compound & space group & system & method & remark & relative energy vs. I212121 ordering [meV atom⁻¹] \\
\hline
CuAlSSe & Cc & ordering with P1 symmetry, 67% of pairs unlike & AM05 & doubtful: it includes the strain energy of another functional's geometry & -4.317 \\